Ni/Ti(0001) (single adatom, 1.5% biaxial tensile strain) by GGA-PBEsol (remark: the same calculation in r2SCAN+rVV10 missed its lab check on metal adatoms; one such structure, met by chance) → adsorption energy from the free atom, once it has entered or rearranged the surface -5.719 eV
a single Pt adatom on Si(100)-(2×1), with one Cl on each dimer atom by r2SCAN+rVV10 (remark: this method missed its lab check on metal adatoms; one such structure, met by chance) → adsorption energy from the free atom, once it has entered or rearranged the surface -5.421 eV
single W adatom at a close-packed step of Au(100) by r2SCAN+rVV10 (remark: this method missed its lab check on metal adatoms; one such structure, met by chance) → adsorption energy from the free atom, once it has entered or rearranged the surface -5.066 eV
isolated Sn adatom at the B-type step (triangular microfacet) on Ag(111) by r2SCAN+rVV10 (remark: this method missed its lab check on metal adatoms; one such structure, met by chance) → adsorption energy from the free atom, once it has entered or rearranged the surface -3.998 eV
one adsorbed Zr atom on the bare (110) surface of InP by r2SCAN+rVV10 (remark: this method missed its lab check on metal adatoms; one such structure, met by chance) → adsorption energy from the free atom, once it has entered or rearranged the surface -5.400 eV
individual Mo adatom on Cu(111) in the presence of 0.25 ML of coadsorbed I by r2SCAN+rVV10 (remark: this method missed its lab check on metal adatoms; the added element's arrangement is assumed; one such structure, met by chance) → adsorption energy from the free atom, once it has entered or rearranged the surface -3.779 eV
one adsorbed Mo atom on the bare (110) surface of GaAs by r2SCAN+rVV10 (remark: this method missed its lab check on metal adatoms; functionals disagree on its spin; one such structure, met by chance) → adsorption energy from the free atom, once it has entered or rearranged the surface -3.097 eV